Calculated properties

PBEsol gives tetragonal YIrPtSi2 (space group P4/nmm) a density of states N(E) averaged over approximately EF ± 0.2 eV of 0.331 states/eV per atom, a G_Hill of 79.84 GPa, a Young's modulus E in the Hill approximation of 209.5 GPa, a C11 of 291.5 GPa, a C12 of 126.9 GPa and a C13 of 141.5 GPa.
vdW-DF-cx gives cubic PdNiZnIn(110) surface (space group F-43m) (6.5 Å slab) a density of states N(E) averaged over approximately EF ± 0.2 eV of 0.514 states/eV per atom.
MS-B86bl predicts that trigonal Y3PtZn2(10-10) surface (space group P-3m1) (8.5 Å slab) has a density of states N(E) averaged over approximately EF ± 0.2 eV of 0.772 states/eV per atom.
HSE06 predicts that the (001) surface of RuPd2NiGe2 (space group P42/nmc) (19.1 Å film) has a density of states N(E) averaged over approximately EF ± 0.2 eV of 0.526 states/eV per atom.